Calculated properties

[DFT (r2SCAN)] Ca9Ag18CdGa17 in I4mm: density of states within about 0.4 eV of the Fermi energy = 0.465 states/eV per atom
[r2SCAN+SOC] Ca2Pt2In3Sn in Cm, Zn on the In site (Zn_{In}) (next to 5 Ca, 3 In, 3 Pt and 1 Sn), 16.7% Zn: density of states within about 0.4 eV of the Fermi energy = 0.367 states/eV per atom
[DFT (LDA)] alpha-SnO, Sb on the Sn site (Sb_{Sn}), 25% Sb: density of states within about 0.4 eV of the Fermi energy = 0.227 states/eV per atom
[AM05] LaPtSn2 in P21/m: density of states within about 0.4 eV of the Fermi energy = 0.388 states/eV per atom